Crystal  Symmetry  Theory  Result
monoclinic S5 Sn3  P2₁/m  r2SCAN+rVV10  density 4.39 g/cc; E_compound − E_competing phases 31 meV/atom; cohesive energy (E_coh) 3.71 eV/atom
tetragonal ordered Ge₀.₄Si₀.₆Se  P4̄m2  r2SCAN+rVV10  density 4.32 g/cc; E_compound − E_competing phases 91 meV/atom; cohesive energy (E_coh) 3.89 eV/atom; D(E_F) 0.02 per eV per atom
hexagonal Co6 O11 Sr1  P6₃/mmc  r2SCAN+U  density 5.94 g/cc; E_compound − E_competing phases 40 meV/atom
cubic B6 Co8 Ni15  Fm3̄m  r2SCAN  density 8.52 g/cc; E_compound − E_competing phases 71 meV/atom; cohesive energy (E_coh) 5.11 eV/atom; D(E_F) 0.80 per eV per atom